Q: What does r²SCAN give for K4Na2Ni2O5 (P42/mnm, tetragonal)?
A: The maximum site-projected spin moment is 1.390 μB.

Task: estimate the r²SCAN result for AgCaF6Mn (C2/c, monoclinic).
Answer: maximum site-projected spin moment 3.760 μB

Task: estimate the GGA-PBE result for a two-dimensional (2D) nanosheet of CrGeTe3.
Answer: maximum site-projected spin moment 2.986 μB

Task: estimate the rev-vdW-DF2 result for Br4MnZn (P2/m, monoclinic).
Answer: maximum site-projected spin moment 4.385 μB

Task: estimate the HSE result for Pb2CuTeO6 (I4/m) (-1% biaxial strain in the (001) plane).
Answer: maximum site-projected spin moment 0.763 μB

Q: What does rev-vdW-DF2 give for Mo2ReS8Ti (P-6m2, hexagonal)?
A: The maximum site-projected spin moment is 0.469 μB.

Q: What does GGA-PBEsol give for O3-type CrNaO2?
A: The maximum site-projected spin moment is 2.705 μB.

Q: What does PW91 give for Co4FePt3 (I4/mmm)?
A: The maximum site-projected spin moment is 2.937 μB.